r2SCAN+rVV10 run on Ti2MoRu in P4/mmm, neutral Mo-on-Ti antisite, 32-atom cell, from the pure elements finished: ΔEf = 0.45 eV
PBEsol+D3 run on ordered In0.75Ga0.25Te0.5Se0.5 in R3m, neutral Se antisite on the Te site (SeTe) (site 1 of 2), 32-atom cell, from the pure elements (remark: doubtful: it includes the strain energy of another functional's geometry) finished: ΔEf = -0.53 eV
PBEsol run on Mg4LaGa3 in P4/mmm, neutral Ga-on-Mg antisite, 32-atom cell, from the pure elements finished: ΔEf = -0.13 eV
LDA run on CaAg5In in I-4m2, neutral In vacancy, 28-atom cell, from the pure elements (remark: doubtful: it includes the strain energy of another functional's geometry) finished: ΔEf = 2.38 eV
HSE06 run on HfZr2TiN4 in C2/m, neutral Ti vacancy, 32-atom cell, from the pure elements (remark: doubtful: it includes the strain energy of another functional's geometry) finished: ΔEf = 2.35 eV
r2SCAN+SOC run on Zr2Cu2GeSiP2 in P-4m2, neutral P-on-Cu antisite (site 2 of 2), 32-atom cell, from the pure elements finished: ΔEf = 3.23 eV
r2SCAN+D3(BJ) run on Ga3ZnIr4Ca2 in P-4m2, neutral Ir antisite on the Zn site (IrZn), 40-atom cell, from the pure elements finished: ΔEf = 1.28 eV
LDA run on In2Cu in I4_1/acd, neutral Cu antisite on the In site (CuIn) (10-fold site), 24-atom cell, In-rich (remark: doubtful: it includes the strain energy of another functional's geometry) finished: ΔEf = 1.19 eV
HSE06 run on In6AuPd5 in P2/m, neutral Pd vacancy (VPd) (site 2 of 3), 24-atom cell, from the pure elements (remark: doubtful: it includes the strain energy of another functional's geometry) finished: ΔEf = 1.30 eV
HSE06 run on ordered Sr0.75Ca0.25FeO3 in P4/mmm, neutral O vacancy (VO) (site 2 of 3), 40-atom cell, from the pure elements (remark: doubtful: it includes the strain energy of another functional's geometry) finished: ΔEf = 0.07 eV
PBEsol run on Sn4GaMg3Sr2 in P-4m2, neutral B in an interstitial position (B_i), 30-atom cell, from the pure elements finished: ΔEf = 2.04 eV
r2SCAN+rVV10 run on Ga3Al4N7 in C2/m, neutral Al vacancy (site 2 of 2), 42-atom cell, from the pure elements (remark: doubtful: it includes the strain energy of another functional's geometry) finished: ΔEf = 7.80 eV
TPSS run on RuLa2SrO6 in R-3, neutral La vacancy (VLa), 30-atom cell, from the pure elements (remark: doubtful: it includes the strain energy of another functional's geometry) finished: ΔEf = 6.87 eV
SevenNet-l3i5 (machine-learned potential) run on GaAl6P6As in R3m, neutral Ga-on-Al antisite (site 5 of 6), 42-atom cell, from the pure elements finished: ΔEf = 0.41 eV
r²SCAN run on hafnium diantimonide in P4/nmm, neutral Sb vacancy (VSb) (5-fold site), 24-atom cell, Sb-rich finished: ΔEf = 2.42 eV
LAK run on NbW2TiSe8 in P-6m2, neutral Nb antisite on the W site (NbW), 36-atom cell, from the pure elements (remark: doubtful: it includes the strain energy of another functional's geometry) finished: ΔEf = -1.16 eV
r²SCAN run on Hf2Nb2CN3 in P4/mmm, neutral Hf-on-Nb antisite, 32-atom cell, from the pure elements finished: ΔEf = -1.52 eV
r²SCAN run on LaYAsSb in R3m, neutral Sb interstitial, 28-atom cell, from the pure elements finished: ΔEf = 2.77 eV
PBEsol run on AgPdCa4 in P4/mmm, neutral Pd vacancy (VPd), 24-atom cell, from the pure elements finished: ΔEf = 1.90 eV
HSE06 run on SnPb6Se4Te3 in Cm, neutral Pb vacancy (VPb) (site 1 of 6), 42-atom cell, from the pure elements (remark: doubtful: it includes the strain energy of another functional's geometry) finished: ΔEf = 2.15 eV
LDA run on Rh3FeSc4 in I4/mmm, neutral Fe vacancy (VFe), 32-atom cell, from the pure elements (remark: doubtful: it includes the strain energy of another functional's geometry) finished: ΔEf = 0.58 eV
PBEsol run on ZnMg11Ba in P-1, neutral Zn antisite on the Mg site (ZnMg) (next to 8 Mg and 2 Zn), 26-atom cell, from the pure elements finished: ΔEf = -0.11 eV
r²SCAN run on In2Ni4LaCa in Pmm2, neutral Ni antisite on the Ca site (NiCa), 32-atom cell, from the pure elements finished: ΔEf = 2.31 eV
MACE-MPA-0 (machine-learned potential) run on ordered Mg0.625Zn0.375O in Pm, neutral O vacancy (VO) (site 5 of 8), 32-atom cell, from the pure elements finished: ΔEf = 7.23 eV
PET-OMat-S (machine-learned potential) run on Cu2Pt7Ba3 in R-3m, neutral Pt vacancy (VPt) (7-fold site), 36-atom cell, from the pure elements finished: ΔEf = 1.47 eV
BEEF-vdW run on Cu3Ni2Ba in Cmcm, neutral O in an interstitial position (O_i), 24-atom cell, from the pure elements (remark: doubtful: it includes the strain energy of another functional's geometry) finished: ΔEf = -2.31 eV
PBEsol run on ordered CuGa0.75Al0.25O2 in P2/m, neutral Al antisite on the Ga site (AlGa) (site 2 of 3), 32-atom cell, from the pure elements finished: ΔEf = -2.86 eV
r²SCAN run on RuHfPb2O6 in I4/m, neutral Pb vacancy (VPb), 30-atom cell, from the pure elements finished: ΔEf = 1.54 eV
PET-OMat-S (machine-learned potential) run on Sn2NiCu3Ag2 in Pmm2, neutral Ni antisite on the Cu site (NiCu) (next to 4 Ag, 4 Cu and 4 Sn), 32-atom cell, from the pure elements finished: ΔEf = -0.12 eV
r²SCAN run on Ge3Si4 in I-4m2, neutral Ge vacancy (VGe) (site 4 of 4), 28-atom cell, Ge-rich finished: ΔEf = 3.61 eV
r²SCAN run on ordered MoS1.5Te0.5 in Pmc2_1, neutral S vacancy (VS) (site 3 of 3), 24-atom cell, from the pure elements (remark: doubtful: it includes the strain energy of another functional's geometry) finished: ΔEf = 3.09 eV
r²SCAN run on NbCoSr2O6 in Fm-3m, neutral O self-interstitial (O_i), 40-atom cell, from the pure elements finished: ΔEf = 2.01 eV